Crystal & Space group & System & Theory & Remark & Average electron effective mass [m0] \\
\hline
ReLi$_2$Cl$_6$ & R$\bar{3}$, rhombohedral & - & LDA & doubtful & 1.97 \\
ScBiSTe$_2$ & R3m, rhombohedral & - & revPBE & - & 0.66 \\
WMoTe4 & Pmma & sheet, 2 layers & rev-vdW-DF2 & doubtful & 0.57 \\
ordered GeS$_{0.5}$Se$_{0.5}$ & P2$_1$/m, monoclinic & 2D form, 2-layer slab & WC & - & 0.23 \\
ordered Cd$_2$P$_3$I$_{0.5}$Cl$_{0.5}$ & C2, monoclinic & - & r2SCAN+rVV10 & - & 0.33 \\
AlIn$_5$As$_5$P & Pmm2, orthorhombic & - & r2SCAN & - & 0.04 \\